Calculated properties

At the GGA-PBE level, SnZn2S3 (P3m1) shows an effective mass of electrons of 0.65 m_0.
At the PBE+D3(BJ)+SOC level, Li5BiO (F-43m) (at 4 GPa) shows an average volume per atom of 14.7 Å3/atom.
At the GGA-PBEsol level, tetragonal TiTaRu₂ (No. 123) (remark: doubtful: the average over energy may be far from the value at the Fermi level itself, and can even change the other way) shows an electronic DOS in a window of about ±0.2 eV centered on the Fermi energy of 0.777 states/eV per atom.
According to r²SCAN, a two-dimensional crystal of NbWO₄ has a work function of 7.40 eV.
At the SevenNet-l3i5 (machine-learned potential) level, tetragonal Sr₂SbCl (No. 123) shows a frequency of the lowest Γ-point optical mode (negative values denote imaginary frequencies) of 17.21 1/cm.
At the r²SCAN level, orthorhombic dicalcium silicide shows a frequency of the lowest Γ-point optical mode (negative values denote imaginary frequencies) of 93.74 1/cm.
According to r²SCAN, tetragonal CsLu₂CAs (No. 99) has a calculated band gap of 0.77 eV.
At the GGA-PBEsol level, monoclinic Fe₅Pt₃Ni₄ (No. 6) (under biaxial strain of +2.4% in the (001) plane, other dimensions fixed) shows an electronic DOS in a window of about ±0.4 eV centered on the Fermi energy of 0.990 states/eV per atom, a spin polarization around the Fermi energy of -44.77 %, a maximum spin magnetic moment on a single atom of 2.911 μB, a strain energy of 20.27 meV per atom and a mean in-plane stress σ_∥ (positive = tensile) of 10.56 GPa.
At the HSE level, trigonal InAlN₂ (No. 156) (-3% uniaxial strain parallel to [0001]) shows a calculated band gap of 1.93 eV. In the lab, Al0.5In0.5N (alloy, wurtzite, P63mc) shows an optical gap of 2.56 eV (film, sputtered on sapphire, degenerate n-type 10^20-10^21 cm-3, Burstein-Moss shifted).
According to GGA-PBEsol, tetragonal Sc₂Pd₃Al₃ (No. 115) (under biaxial strain of +2.25% in the (001) plane, other dimensions fixed) has an average nearest-neighbor distance of 2.831 angstrom, a min. Sc–1NN distance of 2.830 angstrom and a largest Sc–ligand distance in the first coordination shell of 2.945 angstrom.
According to LDA, tetragonal PbZrO₂Se (No. 99) (-2% equibiaxial strain in (100)) has a calculated band gap of 1.68 eV.
At the GGA-PBE level, tetragonal GaAlN₂ (No. 141) shows a calculated density of 5.687 g/cm³, an average nearest-neighbor distance of 2.049 angstrom, a lattice constant a of 4.171 angstrom, a c-axis lattice parameter of 8.374 angstrom and an average nearest-neighbor distance at the 6-coordinate Ga site of 2.108 angstrom.